DFT results

r²SCAN+rVV10 gives a free-standing (101) film of 8 cation layers cut from polar orthorhombic (Pca21) HfO2 (polar axis c, with 2 × (OH⁻ added on the positive face and H⁺ added on the negative face) per 36 Å² cell) (remark: not checked against measurements; sensitive to the arrangement of H; the k-mesh can miss a band edge) an ionization energy I at the face with positive polarization charge of 5.32 eV, an ionisation potential at the negatively polarised face of 5.32 eV, a χ (P⁺ surface) of 1.42 eV, a depth of the conduction band minimum below the vacuum level of the negative polar face of 1.42 eV and a calculated E_gap (counting any surface states) of 3.9 eV.